Crystal & Symmetry & Theory & Remark & E_f [eV per atom] \\
\hline
monoclinic Mo1 S4 Sn1 & P2/m, #10 & PET-MAD-S 1.6 (machine-learned potential) & doubtful: it includes the strain energy of another functional's geometry & -0.55 \\
hexagonal Bi1 In2 O6 Sc1 & P-6m2, #187 & r2SCAN & - & -2.09 \\
cubic Se1 Y1 & F-43m, #216 & SCAN & - & -1.57 \\
hexagonal Ba6 Bi1 In1 Sb1 & P-6, #174 & r2SCAN & - & -0.83 \\
tetragonal C1 Cl1 N1 & I4mm, #107 & optB88-vdW & - & 0.25 \\
tetragonal F6 K2 La1 Na1 & P4/mbm, #127 & MS1 & - & -3.26 \\
hexagonal Cu1 K2 & P6/mmm, #191 & AM05 & - & 0.66 \\
cubic Al1 O6 Ru1 Sr2 & Fm-3m, #225 & BEEF-vdW & not the ground state & -2.40 \\
rhombohedral Ta2 W5 & R-3m, #166 & r2SCAN+D3(BJ)-ATM+SOC & - & -0.10 \\
tetragonal Cu3 P1 Te4 & I-42m, #121 & PET-MAD-S 1.6 (machine-learned potential) & - & -0.06 \\
orthorhombic Hf2 Mn2 N1 & Cmmm, #65 & PBEsol & - & -0.68 \\
tetragonal Se4 Ta5 & I4/m, #87 & LDA & doubtful: it includes the strain energy of another functional's geometry & -0.49 \\
cubic Ag1 Cu2 H4 Rb1 & F-43m, #216 & LDA & - & 0.16 \\
SnReS4 & P2/m & r2SCAN+rVV10 & - & -0.41 \\
Hf3ZrC2 & R-3m & PBEsol & - & -0.70 \\
orthorhombic Mn1 Sn6 & Cmcm, #63 & vdW-DF-cx & doubtful: it includes the strain energy of another functional's geometry & 0.13 \\
tetragonal Ni7 V1 & I4/mmm, #139 & OFR2 & doubtful: it includes the strain energy of another functional's geometry & -0.12 \\
monoclinic Fe4 Nb1 Ta4 V3 & P2/m, #10 & LDA & doubtful: it includes the strain energy of another functional's geometry & -0.20 \\
tetragonal Fe8 Zn1 & I4/mmm, #139 & PET-OMat-S (machine-learned potential) & - & 0.03 \\
rhombohedral As2 In7 P1 Sb4 & R3m, #160 & r2SCAN & - & -0.26 \\
rhombohedral Cu3 Ni3 Ti2 & R32, #155 & PBEsol & - & -0.28 \\
Cd2SnGeP3As & Pc & r2SCAN & - & -0.11 \\
orthorhombic Ba2 Ca1 O1 P2 Sr1 & Cmme, #67 & SevenNet-0 (machine-learned potential) & - & -1.64 \\
Sr2Sb3AsP2 & P1 & PBEsol & - & -0.48 \\